Computed values

Calculations on dicarbonyl(cyclopentadienyl)(ethyl)ruthenium adsorbed on a full inhibitor layer of (dimethylamino)trimethylsilane (bound by SiMe3(NMe2) + H* → SiC3H9* + C2H7N; 2.8 per nm²) on a-SiO₂ (4.1 OH/nm²) (A = 1.45 nm², P = 10 Pa) with transition-state theory on HSE06-D3(BJ)//r²SCAN+rVV10 (remark: not checked against measurements; one patch of a glass that a learned potential made; the slab has a lower form; with estimated vibrations) yield a log10 θeq of the intact molecule at 250 °C, neglecting reactions of -8.9.